DFT results

Q: What does PBEsol give for Pb9Si2C5 [Pm]?
A: The mean distance between the Pb site and its first-shell neighbors is 2.942 Å.

Task: estimate the r2SCAN result for Pb2GeSiO8 [I-4] (on the lattice of Sn2GeSiO8) (remark: doubtful: the result may have an error that comes from the set-up or the analysis).
Answer: mean distance between the Pb site and its first-shell neighbors 2.182 Å

Task: estimate the r2SCAN result for PbSi2CGe2 [Cm].
Answer: mean distance between the Pb site and its first-shell neighbors 2.854 Å

Task: estimate the rev-vdW-DF2 result for Pb4S2SeTe [Pm].
Answer: mean distance between the Pb site and its first-shell neighbors 2.956 Å

Q: What does PBE give for PbMgZnN2 [P2/c]?
A: The mean distance between the Pb site and its first-shell neighbors is 2.933 Å.

Task: estimate the PBE result for Pb3SSeTe [Cm].
Answer: mean distance between the Pb site and its first-shell neighbors 3.071 Å

Q: What does rev-vdW-DF2 give for Pb2Ge2Se3Te [Pm]?
A: The mean distance between the Pb site and its first-shell neighbors is 3.297 Å.